First-principles data

Q: What does HSE06@PBE give for In5AlN6 (space group Cm) (at 7.5 GPa)?
A: The theoretical smallest direct gap is 1.295 eV.

In the lab, Al (Fm-3m) shows a shear modulus of 26.1 GPa (fcc, polycrystal), a Young's modulus of 70 GPa (fcc), a Poisson's ratio of 0.34 (bulk), a longitudinal speed of sound of 6.42 km/s (approximate) and a transverse speed of sound of 3.1 km/s (torsion wave in bar).
Task: estimate the EAM (force field) result for Al (space group Fm-3m).
Answer: shear modulus (Hill average) 32.24 GPa, Young's modulus (Hill average) 85.38 GPa, energy relative to the P63/mmc structure -11.93 meV/atom, Poisson's ratio (Hill average) 0.324, longitudinal speed of sound in a polycrystal 6.734 km/s and transverse speed of sound in a polycrystal 3.434 km/s

Task: estimate the HSE06@PBE result for SiGe2N4 (space group P2_1/m) ((001) in-plane biaxial strain of +1%).
Answer: theoretical band gap 4.28 eV

Task: estimate the PBEsol result for CoNiAl2 (space group Pm).
Answer: density of states within about 0.2 eV of the Fermi level 0.646 states/eV per atom, spin polarisation near the Fermi level -13.47 % and largest spin moment on one atom 0.493 μB